Computed values

Crystal & Theory & Remark & Result \\
\hline
Al$_{x}$Ga$_{1-x}$As (x = 0.875)/Al$_{x}$Ga$_{1-x}$As (x = 0.6875) (substrate: GaAs(001)) & HSE06 + SOC & - & conduction band lineup (Al$_{0.6875}$Ga$_{0.3125}$As measured from Al$_{0.875}$Ga$_{0.125}$As) 0.102 eV; valence band lineup (Al$_{0.875}$Ga$_{0.125}$As measured from Al$_{0.6875}$Ga$_{0.3125}$As) -0.113 eV; calculated bandgap of Al$_{0.875}$Ga$_{0.125}$As 1.965 eV; calculated bandgap of Al$_{0.6875}$Ga$_{0.3125}$As 1.954 eV \\
CoAl(110) on C(001) (diamond structure) & r2SCAN+rVV10 with HSE06 band edges & - & φ$_{Bn}$ 4.34 eV \\
interface between Ti$_{5}$Ge$_{3}$ and 6H-SiC(0001) & r²SCAN & - & interface energy 2.02 J/m^2 \\
bilayer with SnS on top of PdSe$_{2}$ & r2SCAN+rVV10 with HSE06 band edges & - & conduction band lineup (SnS measured from PdSe$_{2}$) 0.555 eV \\
Rh(100)/Si(100) & r2SCAN+rVV10 & - & shortest interatomic distance across the interface 2.30 Å; dipole-induced potential shift at the interface 0.10 eV \\
In$_{x}$Al$_{1-x}$As (x = 0.4375)/In$_{0.25}$Al$_{0.75}$As$_{0.875}$Sb$_{0.125}$ (substrate: InP(001)) & HSE06 + SOC & - & conduction band lineup (In$_{0.25}$Al$_{0.75}$As$_{0.875}$Sb$_{0.125}$ measured from In$_{0.4375}$Al$_{0.5625}$As) 0.233 eV; valence band lineup (In$_{0.4375}$Al$_{0.5625}$As measured from In$_{0.25}$Al$_{0.75}$As$_{0.875}$Sb$_{0.125}$) -0.106 eV; calculated bandgap of In$_{0.4375}$Al$_{0.5625}$As 1.528 eV; calculated bandgap of In$_{0.25}$Al$_{0.75}$As$_{0.875}$Sb$_{0.125}$ 1.655 eV \\
Dy(10-11)/Ni$_{3}$C(01-12) & r2SCAN+rVV10 & - & ideal work of separation (W$_{sep}$) 4.39 J/m^2; shortest interatomic distance across the interface 2.49 Å; ΔΦ (Dy relative to Ni$_{3}$C) -1.33 eV \\
Al$_{2}$O$_{3}$ covered by NiY & r²SCAN & a learned potential made the glass; this method failed a lab check: effective work function on HfO₂ & WF_eff 3.423 eV \\
ZrO$_{2}$ covered by IrNb & r²SCAN & a learned potential made the glass; this method failed a lab check: effective work function on HfO₂ & WF_eff 4.206 eV \\
Cd$_{x}$Mg$_{1-x}$S (x = 0.875)/Cd$_{x}$Mg$_{1-x}$S (x = 0.25) (substrate: ZnSe(001)) & HSE06 + SOC & - & conduction band lineup (Cd$_{0.25}$Mg$_{0.75}$S measured from Cd$_{0.875}$Mg$_{0.125}$S) 0.868 eV; valence band lineup (Cd$_{0.875}$Mg$_{0.125}$S measured from Cd$_{0.25}$Mg$_{0.75}$S) 0.533 eV; calculated bandgap of Cd$_{0.875}$Mg$_{0.125}$S 2.303 eV; calculated bandgap of Cd$_{0.25}$Mg$_{0.75}$S 3.704 eV \\
P63/mmc Ta2GaC(0001) on Fm-3m LiBr(100) & r2SCAN+rVV10 & - & shortest interatomic distance across the interface 2.78 Å; dipole-induced potential shift at the interface 2.13 eV \\
interface between HfN and AlGaAs$_{2}$(110) & r²SCAN & - & interface energy 1.28 J/m^2 \\